Computed values

We ran PET-OMAD-S (machine-learned potential) on Al1 As3 Ga4 In1 N3 (#143) and found that its shear modulus (Hill average) is 38.76 GPa, its Young's modulus (Hill average) is 102.5 GPa, its highest zone-centre vibration of the computed cell is 545.8 cm⁻¹, its energy of mixing from Ga5AlN3As3 and In5AlN3As3 in the P31m structure is -67.40 meV/atom, its Poisson's ratio (Hill average) is 0.322 and its Vickers hardness (empirical estimate) is 5.853 GPa.

When a (001)-cut slab of Ni1 Pd4 (roughly 9 Å in thickness, corresponding to a {100} face of the cubic parent) is calculated with LDA, the work function is 5.49 eV.

We ran PBEsol on Fe2 Mn4 Ni3 Pt1 (#99) and found that its lowest optical phonon at the zone centre (negative if imaginary) is 77.92 cm⁻¹.

When Gd2 Nb2 O7 P1 (#1) (closely spaced impurity pair) is calculated with PBEsol, the net spin moment of the cell is 28 μB, the largest spin moment on one atom is 6.882 μB and the interaction energy of the pair (negative for attraction) is -3.511 eV.

When a (001) slab of Pd1 Ru5 Zr6 (#71) (d$_{slab}$ = 20.7 Å) is calculated with HISS (remark: doubtful: it includes the strain energy of another functional's geometry), the surface energy is 2.34 J/m².

When a (11-20) slab of Ag1 Al1 Se2 (#166) (d$_{slab}$ = 5.6 Å) is calculated with PBEsol, the surface energy is 0.47 J/m².

We ran optB88-vdW on PdAu5In2 (Pbam) and found that its density of states within about 0.4 eV of the Fermi level is 0.352 states/eV per atom.

We ran PET-OMat-S (machine-learned potential) on Ta3NbIr2Al6 (P3m1) and found that its bulk modulus is 171 GPa.

We ran MACE-MPA-0 (machine-learned potential) on Au4 Co3 Sc2 (#69) and found that its highest zone-centre vibration of the computed cell is 210.3 cm⁻¹.

When a neutral interstitial oxygen atom (O$_{\mathrm{i}}$) in Au1 In3 Ni2 Y3 (#157) (supercell of 27 atoms) is calculated with HSE06, the density of states within about 0.4 eV of the Fermi level is 0.437 states/eV per atom.

We ran SevenNet-0 (machine-learned potential) on Ag1 Cu3 Ru2 (#38) and found that its energy of formation is 0.41 eV per atom.

We ran HSE06+D3 on a nanosheet of Si1 Te1 (#36) (N = 3 layers) and found that its calculated band gap is 1.11 eV. In experiments on bulk Si1 Te1 (amorphous), the optical gap is 1.24 eV (mobility edge to mobility edge transition, pump-probe reflectivity).

When a (100) film of YZnGa3 (about 8 Å thick, with In for the outermost Ga) is calculated with HSE06, the density of states within about 0.2 eV of the Fermi level is 0.294 states/eV per atom.

We ran LDA on the neutral zinc self-interstitial (Zn$_{\mathrm{i}}$) in ordered Cd$_{0.125}$Zn$_{0.875}$S$_{0.75}$Te$_{0.25}$ (#156) (48-atom supercell, referenced to the pure elements) (remark: doubtful: it includes the strain energy of another functional's geometry) and found that its defect formation energy is 1.88 eV.

We ran PET-OMat-S (machine-learned potential) on a neutral vacancy on the tin sublattice (V$_{\mathrm{Sn}}$) in a sheet of Pt1 S2 Se2 Sn1 (36-atom supercell, referenced to the pure elements) and found that its defect formation energy is 3.11 eV.

When yttrium substituting for scandium (Y$_{\mathrm{Sc}}$) in Cu2 O4 Sc1 (#15) (1 out of 4) is calculated with PBEsol+DMFT, the largest lasting moment of a d shell in the paramagnet is 0.647 μB and the largest instantaneous moment of a d shell is 0.896 μB.

When Cd3 S4 Se2 Zn3 (#5) is calculated with r²SCAN, the calculated band gap is 1.71 eV.

We ran MACE-MPA-0 (machine-learned potential) on C5 Sn3 (#215) and found that its volume is 13.3 Å³ per atom.

We ran PET-OMat-S (machine-learned potential) on ordered Mn$_3$Si$_{1.5}$Ge$_{0.5}$ (#160) and found that its transverse speed of sound in a polycrystal is 3.615 km/s and its elastic Debye temperature is 508.4 K.

When In1 Ni1 Sc2 (#123) is calculated with MACE-MPA-0 (machine-learned potential), the lowest optical phonon at the zone centre (negative if imaginary) is 94.87 cm⁻¹.

When Cd1 Pb1 Se4 Zn2 (#82) is calculated with vdW-DF2, the mean electron mass is 0.32 electron masses.

When Y5Ru2Ga (Fmmm) is calculated with r²SCAN, the lattice constant a is 10.76 Å, the lattice constant b is 10.76 Å and the lattice constant c is 13.51 Å.

When Cu1 In1 La1 (#189) is calculated with r²SCAN, the energy of formation is -0.46 eV per atom.

We ran r²SCAN on Au1 Fe1 Sb4 (#14) (remark: doubtful: it includes the strain energy of another functional's geometry) and found that its energy of formation is 0.06 eV per atom.